Within rVV10, a (100)-oriented surface of YbGa2Al2 intermetallic in I4/mmm (4.1 Å slab) (remark: 4f levels left out) is found to have a computed Eg of 0.0 eV.
Ca4GeS5 in I4 was studied in r2SCANh, where its E_onset (α = 10 μm⁻¹) equals 3.401 eV, its optical reflectance for 589 nm light equals 18.61 %, its RI at 589 nm equals 2.518, its optical constant k at λ = 589 nm equals 0.000, its RI at 193 nm equals 1.784 and its optical constant k at λ = 193 nm equals 1.557.
Within HSE06, a (010)-oriented surface of Hg2Zn3Se3Te2 in Cm (8.5 Å slab) is found to have an electron affinity of 3.9 eV.
A neutral strontium vacancy (V_Sr) (18-fold site) in Sr5Ga9 intermetallic in C2/m (simulation box of 42 atoms) was studied in GGA-PBEsol, where its DOS within ~0.4 eV of EF equals 0.404 states/eV per atom.
Within HSE06, Zn3Ga5 intermetallic in R-3m is found to have a B0 of 61 GPa.
The (110) surface of Y4RuPt3 in P4/mmm (9.7 Å film) was studied in optPBE-vdW, where its workfunction equals 3.6 eV.
The (110) surface of PdNiCu in I4mm (5.6 Å film) was studied in r²SCAN, where its DOS within ~0.2 eV of EF equals 0.834 states/eV per atom, its spin polarization ratio near the Fermi energy equals -64.72 % and its maximum local spin moment equals 1.082 μB.
A (11-20)-oriented surface of Ge4S2SeTe in R3m (7.8 Å slab) was studied in PET-OMat-S (machine-learned potential), where its surface energy γ equals 0.2 J/m^2.
Neutral antisite iridium on the ruthenium sublattice (Ir_Ru) in TiRuIrSn intermetallic in I-4m2 (32-atom supercell, referenced to the pure elements) was studied in GGA-PBEsol, where its E_form equals -0.2 eV.
Within HSE06, neutral antisite aluminum on the indium sublattice (Al_In) in scandium indium aluminum nitride (ScIn2AlN4) in R-3m (32-atom supercell, referenced to the pure elements) (remark: doubtful: it includes the strain energy of another functional's geometry) is found to have an E_form of -2.4 eV.
Within LDA, a substitutional tantalum impurity at the molybdenum site (Ta_Mo) (site 2 of 2) in titanium molybdenum carbide (TiMoC) in R3m (1/8 substitution) (remark: doubtful: it includes the strain energy of another functional's geometry) is found to have a substitution energy of -0.3 eV.
A (110)-oriented surface of YScAgCu intermetallic in F-43m (9.7 Å slab) was studied in r²SCAN, where its surface energy γ equals 1.1 J/m^2.